crystal  space group  case  functional  remark  surface energy [J/m²]
HgIn₂Te₂  Ibam  (100) surface plane  r²SCAN  perhaps lowered by a distortion  0.04
Ba₄P₂O  Cmce  (110) surface plane  r²SCAN  -  0.55
Ca₅Ga₂Sb₆  Pbam  (010) surface plane  r2SCAN+rVV10  -  0.76
Hf₂Co₁₇  R3̄m  (022̄1) surface plane  r²SCAN  -  2.46
NbV₂C  Cmcm  (021) surface plane  r²SCAN  -  2.81
C₃N₃Cl₃  C2/c  (110) surface plane  r2SCAN+D4  -  0.13
ordered In₀.₇₅Al₀.₂₅P  I4̄2m  (110) surface plane  r²SCAN  -  0.80
In₂SnSe  I4̄2d  (100) surface plane  r²SCAN  -  0.47
BaSeF  C2/m  (110) surface plane  r2SCAN+rVV10  -  0.56
TaAlB  Cmcm  (010) surface plane  r²SCAN  -  1.67
tau7-Fe₂Al₃Si₃  -  (001) surface plane, spin-restricted  r²SCAN  -  1.77
TlSr2CaCu2O7  P4/mmm  (110) surface  r²SCAN  -  1.10